Calculations on Au3Sn (P63/mmc) with PET-OMat-S (machine-learned potential) yield a volume of 20.1 Å³ per atom.
With rev-vdW-DF2, we obtain for trigonal AlGaSSe (P3m1) a mean electron effective mass of 0.51 electron masses.
With HSE06, we obtain for rhombohedral BaO2Zn (R-3m) (under 1 GPa pressure) a calculated smallest direct gap of 4.652 eV.
Calculations on cubic IrMgRuTi (F-43m) with PET-MAD-S 1.6 (machine-learned potential) yield a lowest optical phonon at the zone centre (negative if imaginary) of 171.9 cm⁻¹.
Calculations on monoclinic BeCd4MgSe2Te4 (C2) (uniaxial strain ε = +1% along [010]) with r2SCAN yield a lattice constant a of 6.224 Å, a lattice constant b of 18.76 Å, a lattice constant c of 6.232 Å, a density of 5.255 g/cm³, a mean distance to the nearest neighbour of 2.599 Å and a shortest distance from Cd to its first shell of neighbours of 2.682 Å.
With r2SCAN, we obtain for tetragonal GeSi2 (I-4m2) a lattice constant a of 3.898 Å, a lattice constant c of 16.49 Å, a density of 3.414 g/cm³, a mean distance to the nearest neighbour of 2.379 Å, a shortest distance from Ge to its first shell of neighbours of 2.393 Å and a longest distance from Ge to its first shell of neighbours of 2.397 Å.
In the lab, Pd5Sr (P6/mmm) shows a = 5.411, c = 4.416 Å (Cu5Ca type, X-ray diffraction) and a density of 9.266 g/cm³ (Cu5Ca type). With PBEsol, we obtain for hexagonal Pd5Sr (P6/mmm) a lattice constant a of 5.362 Å, a lattice constant c of 4.354 Å, a density of 9.494 g/cm³ and a mean distance to the nearest neighbour of 2.742 Å.
Calculations on orthorhombic ordered GaP0.75As0.25 (Amm2) with PBEsol yield a volume of 20.7 Å³ per atom.